Computed values

amorphous As42Ge18Te40 was studied in r2SCAN+rVV10 (remark: a learned potential made the glass; this method failed its lab check; its conductivities tend to be low), where its Allen-Feldman thermal conductivity at 300 K equals 0.136 W/m-K and its thermal diffusivity D at T = 300 K equals 0.105 mm²/s.
Within r2SCAN+rVV10, non-crystalline Se0.75Sb0.13As0.06Ge0.06 (remark: a learned potential made the glass; this method failed its lab check; its conductivities tend to be low) is found to have an Allen-Feldman thermal conductivity at 300 K of 0.140 W/m-K and a thermal diffusivity D at T = 300 K of 0.107 mm²/s.
non-crystalline Zn0.65In0.25Al0.1O1.18 was studied in r2SCAN+rVV10 (remark: a learned potential made the glass; this method failed its lab check; its conductivities tend to be low), where its Allen-Feldman thermal conductivity at 300 K equals 0.771 W/m-K and its thermal diffusivity D at T = 300 K equals 0.290 mm²/s.
amorphous Sb33Ge17S50 was studied in r2SCAN+rVV10 (remark: a learned potential made the glass; this method failed its lab check; its conductivities tend to be low), where its Allen-Feldman thermal conductivity at 300 K equals 0.165 W/m-K and its thermal diffusivity D at T = 300 K equals 0.119 mm²/s.